Tl₂SiO₅ in #58
functional: HSE06
calculated band gap: 1.8 eV

LiMg₅Nb₅O₂₁S in #1, non-spin-polarized
functional: r2SCANh
calculated band gap: 5.3 eV

Ba₂CuO₃ (barium copper oxide) in #71
functional: r2SCAN+U
calculated band gap: 1.5 eV

intermetallic TcIrAl₃ in #107
functional: revTPSS
calculated band gap: 0.0 eV

OsC₂O₂I₂ in #14
functional: r2SCAN+rVV10
calculated band gap: 2.5 eV

Al2SbAs in Pmn21
functional: HSEsol
calculated band gap: 1.3 eV

LTA-type zeolite SiO₂
functional: DD-r2SCANH
calculated band gap: 11.5 eV
measured: SiO2 (α-quartz, P3121): band gap 8.9 eV

SeO₂ in #57
functional: HSE06
calculated band gap: 4.8 eV